{"compound": "orthorhombic ordered Sc₀.₆In₀.₄N", "space_group": "Immm", "system": "(100) in-plane biaxial strain of +3%", "method": "r2SCAN meta-GGA", "remark": "without LO-TO splitting", "ω_max(Γ) [cm^-1]": 592}
{"compound": "K2MoOCl5", "space_group": "I4mm", "method": "SevenNet-l3i5+D3(BJ) (machine-learned potential)", "remark": "without LO-TO splitting", "ω_max(Γ) [cm^-1]": 941}
{"compound": "monoclinic InGaAlSb₃", "space_group": "Cm", "system": "under uniaxial strain of +3% in the [001] direction", "method": "SevenNet-0 (machine-learned potential)", "remark": "without LO-TO splitting", "ω_max(Γ) [cm^-1]": 280}
{"compound": "tetragonal Rh₆CuNiGa₈", "space_group": "I4/mmm", "method": "MACE-MPA-0 (machine-learned potential)", "remark": "without LO-TO splitting", "ω_max(Γ) [cm^-1]": 211}
{"compound": "monoclinic Si₆H₂₂N₂O₆P₂", "space_group": "P2₁/c", "method": "MACE-MPA-0+D3(BJ) (machine-learned potential)", "remark": "doubtful: it relaxed to a cell whose proportions differ from the given one's by over 8%; without LO-TO splitting", "ω_max(Γ) [cm^-1]": 3494}
{"compound": "Fe2Pt3Ni2", "space_group": "I4mm", "method": "EAM (force field)", "remark": "doubtful: it relaxed to a cell whose proportions differ from the given one's by over 8%; without LO-TO splitting", "ω_max(Γ) [cm^-1]": 286}
{"compound": "orthorhombic TaCd", "space_group": "Cmme", "method": "DFT (PBEsol)", "remark": "without LO-TO splitting", "ω_max(Γ) [cm^-1]": 181}
{"compound": "tetragonal Y₂CoCu", "space_group": "P4/mmm", "method": "SevenNet-l3i5 (machine-learned potential)", "remark": "not the ground state; without LO-TO splitting", "ω_max(Γ) [cm^-1]": 171}
{"compound": "Sc2Ru4GaZn", "space_group": "P4/mmm", "method": "PET-MAD-S 1.6 (machine-learned potential)", "remark": "without LO-TO splitting", "ω_max(Γ) [cm^-1]": 264}
{"compound": "orthorhombic uranium borocarbide (UBC)", "space_group": "Cmcm", "system": "(001) in-plane biaxial strain of +1.6%", "method": "r2SCAN meta-GGA", "remark": "without LO-TO splitting", "ω_max(Γ) [cm^-1]": 921}
{"compound": "cubic HfAgZn₂", "space_group": "Fm3̄m", "method": "N12", "remark": "without LO-TO splitting", "ω_max(Γ) [cm^-1]": 183}
{"compound": "Ti3AlN2", "space_group": "P63/mmc", "method": "SevenNet-l3i5 (machine-learned potential)", "remark": "without LO-TO splitting", "ω_max(Γ) [cm^-1]": 571}
{"compound": "orthorhombic Mn₅Co₆In", "space_group": "Cmmm", "method": "SevenNet-l3i5 (machine-learned potential)", "remark": "without LO-TO splitting", "ω_max(Γ) [cm^-1]": 262}
{"compound": "rhombohedral Sr₄Se₃", "space_group": "R3̄m", "method": "rev-vdW-DF2", "remark": "without LO-TO splitting", "ω_max(Γ) [cm^-1]": 183}
{"compound": "hexagonal UGa₂", "space_group": "P6/mmm", "method": "PET-OMat-S (machine-learned potential)", "remark": "doubtful: the cell's symmetry or starting geometry may have kept it from a lower structure; without LO-TO splitting", "ω_max(Γ) [cm^-1]": 167}
{"compound": "tetragonal La₂Ir₄GaSn₃", "space_group": "P4̄m2", "method": "SevenNet-0 (machine-learned potential)", "remark": "without LO-TO splitting", "ω_max(Γ) [cm^-1]": 209}
{"compound": "tetragonal W₃NP", "space_group": "I4/mcm", "method": "DFT (PBEsol)", "remark": "without LO-TO splitting", "ω_max(Γ) [cm^-1]": 750}
{"compound": "tetragonal Lu₄SnSiS₂", "space_group": "I4̄m2", "method": "r2SCAN meta-GGA", "remark": "without LO-TO splitting", "ω_max(Γ) [cm^-1]": 304}
{"compound": "monoclinic WTiSn₂S₈", "space_group": "C2/m", "method": "PET-OMAD-S (machine-learned potential)", "remark": "without LO-TO splitting", "ω_max(Γ) [cm^-1]": 362}
{"compound": "tetragonal ScPt₆Ga", "space_group": "P4/mmm", "method": "HSE06 hybrid DFT", "remark": "without LO-TO splitting", "ω_max(Γ) [cm^-1]": 258}
{"compound": "AsSeI", "space_group": "C2/m", "method": "rVV10", "remark": "without LO-TO splitting", "ω_max(Γ) [cm^-1]": 226}
{"compound": "orthorhombic SrInSn₄", "space_group": "Immm", "method": "MACE-MPA-0 (machine-learned potential)", "remark": "without LO-TO splitting", "ω_max(Γ) [cm^-1]": 126}
{"compound": "Pb2GeBr6", "space_group": "R-3m", "method": "rVV10", "remark": "without LO-TO splitting", "ω_max(Γ) [cm^-1]": 170}
{"compound": "hexagonal PtPd₅", "space_group": "P6̄2m", "method": "MACE-MPA-0 (machine-learned potential)", "remark": "without LO-TO splitting", "ω_max(Γ) [cm^-1]": 189}